First-principles data

With r2SCAN, we obtain for triclinic Ag2Se2O7 in No. 2 a number of electrons in occupied 4d states per Ag atom of 9.9, a VBM-referenced center of mass of the occupied Ag 4d partial DOS of -1.11 eV, a number of electrons in occupied 4p states per Se atom of 1.4, a VBM-referenced center of mass of the occupied Se 4p partial DOS of -6.62 eV, a number of electrons in occupied 2p states per O atom of 4.7 and a VBM-referenced center of mass of the occupied O 2p partial DOS of -3.78 eV.

With r2SCAN, we obtain for orthorhombic Cu7Ag in No. 65 a number of electrons in occupied 3d states per Cu atom of 9.8, a Cu 3d-band center vs. EF (occupied states) of -2.91 eV, a number of electrons in occupied 4d states per Ag atom of 9.8 and an Ag 4d-band center vs. EF (occupied states) of -5.42 eV.

Calculations on Ag3VS4 in P-43m with r2SCAN+rVV10 yield a number of electrons in occupied 4d states per Ag atom of 9.7, a VBM-referenced center of mass of the occupied Ag 4d partial DOS of -4.07 eV, a number of electrons in occupied 3d states per V atom of 3.8, a VBM-referenced center of mass of the occupied V 3d partial DOS of -3.17 eV, a number of electrons in occupied 3p states per S atom of 4.7 and a VBM-referenced center of mass of the occupied S 3p partial DOS of -3.45 eV.

Calculations on rhombohedral La9InGe3S21 in No. 146 with r2SCAN yield a number of electrons in occupied 5d states per La atom of 1.7, a number of electrons in occupied 4f states per La atom of 0.2, a VBM-referenced center of mass of the occupied La 4f partial DOS of -1.27 eV, a number of electrons in occupied 5s states per In atom of 0.9, a VBM-referenced center of mass of the occupied In 5s partial DOS of -6.18 eV and a number of electrons in occupied 5p states per In atom of 1.6.